Simulation summary

## orthorhombic LaPdGe2 (Cmcm)
DFT-r2SCAN results
root-mean-square Fermi velocity: 0.68 ×10⁶ m/s
ω_log: 12 meV
coupling-weighted RMS phonon energy: 13 meV
λ⟨ω²⟩: 88 meV²
phonon energy at which the cumulative electron-phonon coupling λ(ω) reaches half its total: 11 meV
highest phonon energy ħω_max: 29 meV

## La3MnInS7 (P63)
r2SCAN and HSE06 results
highest polar longitudinal optical phonon frequency: 371 1/cm

## Cu(HSeO3)2·2H2O (P21/c)
r2SCAN+rVV10 results
√⟨u_a²⟩ of Cu at 298 K: 0.114 Å
root mean square displacement (RMSD) of Cu along the crystallographic b axis at 298 K: 0.124 Å
root-mean-square displacement of copper along the c axis at 298 K: 0.092 Å
√⟨u_a²⟩ of H at 298 K: 0.184 Å
root mean square displacement (RMSD) of H along the crystallographic b axis at 298 K: 0.182 Å
root-mean-square displacement of hydrogen along the c axis at 298 K: 0.169 Å

## orthorhombic CaZnO2 (Pnma), mobile holes (h⁺)
r2SCAN + SOC results
thermoelectric power at 300 K and a carrier density of 1e+18 cm⁻³: 694 μV/K
thermoelectric power at 300 K and a carrier density of 1e+19 cm⁻³: 496 μV/K
thermoelectric power at 300 K and a carrier density of 1e+20 cm⁻³: 301 μV/K
thermoelectric power at 300 K and a carrier density of 1e+21 cm⁻³: 124 μV/K